Calculated properties

According to r²SCAN, a Ga atom (bonded to 4 O; 2.82 Å from the defect) at interstitial H (charge -1; as H on metal; nearest metals Ga at 1.5 Å, Ga at 2.2 Å, Ga at 2.7 Å, Ga at 2.8 Å and Ga at 2.9 Å) in a-Ga2O3 (remark: such values missed their lab check; a learned potential made the glass; usually not the lowest form at this charge) has a quadrupole coupling C_Q of ⁷¹Ga of -10.9 MHz and a field-gradient asymmetry η of 0.20. According to DD-RSH-CAM, Pd(i) in InSb-I has a distance from the Pd atom to its nearest neighbour, Sb (charge 0) of 2.75 Å. At the PBEsol ΔSCF on HSE06 geometries level, an O atom (bonded to 3 Al at 1.74 to 1.79 Å; 2.9 Å from the defect's centre; 1.2 Å into the amorphous Al2O3 from the interface at the N face (000-1) of Al0.25Ga0.75N) at an N dangling bond (backed by three Al) with S in place of the N (charge 0; 0.7 Å into the Al0.25Ga0.75N from the interface at the N face (000-1) of Al0.25Ga0.75N) in a stack of Al2O3/Al0.25Ga0.75N(0001) stack (remark: atoms' shifts narrowly missed their lab check; one small model of the interface; the glass has partly ordered) shows a core-level O 1s binding-energy shift (relative to the same atom without the defect) of -0.17 eV, an initial-state part of the O 1s shift (relative to the same atom without the defect) of -0.20 eV and a final-state (screening) part of the O 1s shift (relative to the same atom without the defect) of 0.03 eV. According to rev-vdW-DF2, an ordered monolayer of the amine C6H7N (R-NH2 → RNH2*, R = phenyl) on bare wurtzite ZnO(10-10) (2.39 molecules per nm², 2 per cell) (remark: this kind of calculation missed its lab check; such changes were mostly too negative) has a change in work function on coating (the step in the vacuum level, with no band bending) of -1.56 eV.